Simulation summary

* oxygen at a Σ3 (112)[11̄0] symmetrical tilt grain boundary in face-centered cubic copper, interstitial segregant, 1.6 atoms/nm² of boundary: LAK + Landauer transport (remark: the same calculation in r2SCAN missed its lab check on pure metals' clean boundaries; may not be converged) specific resistance added to the clean boundary's 0.25 fΩ m², specific resistance 0.359 fΩ m², mean electron reflection probability 28.8 %, Landauer conductance per area 0.8009 ×10¹⁵ S/m²
* P-doped (101̄1)[12̄10] symmetric tilt grain boundary in hcp Ru, dopant on Ru site, 7.6 dopant atoms/nm²: LAK + Landauer transport (remark: the same calculation in r2SCAN missed its lab check on pure metals' clean boundaries; may not be converged) specific resistance added to the clean boundary's 0.369 fΩ m², specific resistance 0.657 fΩ m², mean electron reflection probability 51.6 %, Landauer conductance per area 0.7862 ×10¹⁵ S/m²
* C at the Σ17 (530)[001] symmetric tilt grain boundary in bcc Mo, interstitial, 1.15 solute atoms per nm²: LAK + Landauer transport (remark: the same calculation in r2SCAN missed its lab check on pure metals' clean boundaries; may not be converged) specific resistance added to the clean boundary's -0.078 fΩ m², specific resistance 0.858 fΩ m², mean electron reflection probability 49.8 %, Landauer conductance per area 0.5802 ×10¹⁵ S/m²
* Σ3 (112)[11̄0] symmetric tilt grain boundary of CsCl-structured NiAl with substitutional Ti on Al sites, solute coverage 1.24 atoms/nm²: LAK + Landauer transport (remark: the same calculation in r2SCAN missed its lab check on pure metals' clean boundaries; may not be converged) specific resistance added to the clean boundary's 0.123 fΩ m², specific resistance 0.429 fΩ m², mean electron reflection probability 31.0 %, Landauer conductance per area 0.7215 ×10¹⁵ S/m²